DFT results

monoclinic HfNbV$_{2}$O$_{8}$ (space group C2/m), spins ferromagnetic by DFT-PBEsol (remark: doubtful: it includes the strain energy of another functional's geometry) => formation energy from the elements -2.69 eV atom⁻¹
tetragonal In$_{6}$BP$_{5}$As$_{2}$ (space group I4mm) by DFT (r2SCAN) => formation energy from the elements 0.05 eV atom⁻¹
hexagonal HfTiWC (space group P-6m2) by MACE-MPA-0 (machine-learned potential) => formation energy from the elements -0.30 eV atom⁻¹
Re<sub>2</sub>Se<sub>3</sub>Te (space group P3m1) by PBE+D3(BJ) => formation energy from the elements -0.01 eV atom⁻¹
tetragonal BaMnSb$_{2}$ (space group I4/mmm) by SevenNet-l3i5 (machine-learned potential) (remark: not the ground state) => formation energy from the elements -0.48 eV atom⁻¹
CoNiSi4 (space group P4/mmm) by LAK => formation energy from the elements -0.23 eV atom⁻¹
Pb2GeSn (space group P3m1) by SevenNet-l3i5 (machine-learned potential) => formation energy from the elements 0.16 eV atom⁻¹
orthorhombic Cs$_{2}$FeS$_{2}$ (space group Ibam) by revPBE => formation energy from the elements -1.03 eV atom⁻¹
trigonal Cd$_{2}$AsI (space group P3m1) by PBEsol+D3(BJ) => formation energy from the elements -0.23 eV atom⁻¹
hexagonal BiSbS$_{4}$ (space group P-6m2) by DFT-PBEsol => formation energy from the elements 0.06 eV atom⁻¹
trigonal ordered In$_{0.25}$Ga$_{0.75}$Sb$_{0.75}$As$_{0.25}$ (space group P3m1) by DFT-PBEsol => formation energy from the elements -0.10 eV atom⁻¹
Ca1 Eu1 O6 Ti2 (space group #121) by DFT (LDA) => formation energy from the elements -3.56 eV atom⁻¹
T2-MgAl$_{2}$C$_{2}$ by DFT-PBE => formation energy from the elements -0.12 eV atom⁻¹
hexagonal HfRhSn (space group P-62m) by DFT (r2SCAN) => formation energy from the elements -0.59 eV atom⁻¹
cubic zirconium(IV) nitride (space group I-43d) by DFT (LDA) (remark: doubtful: it includes the strain energy of another functional's geometry) => formation energy from the elements -1.62 eV atom⁻¹
orthorhombic ordered SnS$_{0.25}$Se$_{0.25}$Te$_{0.5}$ (space group Pmm2) by revPBE (remark: doubtful: it includes the strain energy of another functional's geometry) => formation energy from the elements -0.29 eV atom⁻¹
orthorhombic ordered CuCl$_{0.5}$Br$_{0.5}$ (space group Amm2) by DFT-PBEsol => formation energy from the elements -0.22 eV atom⁻¹
rhombohedral InVC$_{2}$ (space group R3m) by DFT-PBE => formation energy from the elements 0.61 eV atom⁻¹
Y6Fe4Pd13 (space group Im-3m) by DFT-PBE => formation energy from the elements -0.59 eV atom⁻¹
Al1 Bi2 O6 Ti1 (space group #123) by DFT-PBEsol => formation energy from the elements -2.11 eV atom⁻¹
Pb2TiHfO6 (space group Amm2) by DFT-PBEsol => formation energy from the elements -2.53 eV atom⁻¹
monoclinic TiNbO$_{4}$ (space group P2$_{1}$) by DFT (r2SCAN) (remark: doubtful: it includes the strain energy of another functional's geometry) => formation energy from the elements -2.98 eV atom⁻¹
rhombohedral ordered AlP$_{0.6}$As$_{0.4}$ (space group R3m) by TPSS (remark: doubtful: it includes the strain energy of another functional's geometry) => formation energy from the elements -0.58 eV atom⁻¹
ZrMnAuIn (space group P4mm) by DFT-PBEsol (remark: doubtful: it includes the strain energy of another functional's geometry) => formation energy from the elements -0.15 eV atom⁻¹